Computed values

[r2SCAN, of the electrons alone, at long wavelengths] NaSi₅BO₁₂ in P2₁: refractive index anisotropy (Δn) = 0.017, refr. index = 1.441
[r2SCAN, of the electrons alone, at long wavelengths] Sr₄PtSe₃ in Pm3̄m: refractive index anisotropy (Δn) = 0.000, refr. index = 2.389
[r2SCAN, of the electrons alone, at long wavelengths] HgAsS3 in P-1: refractive index anisotropy (Δn) = 0.223, refr. index = 2.830
[r2SCAN, of the electrons alone, at long wavelengths] Cs₂Te₃ in Cmc2₁: refractive index anisotropy (Δn) = 1.214, refr. index = 2.736
[r2SCAN, of the electrons alone, at long wavelengths] Zn3AlAsTe3 in R3m: refractive index anisotropy (Δn) = 0.023, refr. index = 2.865
[r2SCAN, of the electrons alone, at long wavelengths] BeCdSi₂As₄ in Pc: refractive index anisotropy (Δn) = 0.087, refr. index = 3.228
[r2SCAN, of the electrons alone, at long wavelengths] RbBeBr3 in Immm: refractive index anisotropy (Δn) = 0.040, refr. index = 1.684
[r2SCAN, of the electrons alone] caesium lead iodide (CsPbI₃) in Cmcm: refractive index anisotropy (Δn) = 0.230, refr. index = 2.176 [observed: CsPbI3 (phase not stated): refractive index 2.46 (at 435 nm)]